Calculated properties

## hydroxylated monoclinic ZrO2(-111), with 4.5 bridging OH per nm², Zr atom (in C6H17N2OZr; bonded to 2 N and O, and to 2 O of the surface) of the adsorbed product of the step O-Zr(NEtMe)3* + H2O → O-Zr(NEtMe)2(OH)* + HNEtMe (earlier: Zr(NEtMe)4 binds at O-H and loses NEtMe as HNEtMe), coverage 0.75 per nm²
PBEsol ΔSCF on r²SCAN+rVV10 geometries results
remark: its lab check passed, but had no case like this; the product may have lower forms; less sure for a transition metal in a compound
Zr 3d5/2 core-level shift with respect to the substrate line: -0.47 eV